HSE gives Mg7S2Se2Te3 (R3m) (-2.25% biaxial strain in the (11-20) plane) a calculated band gap of 2.33 eV.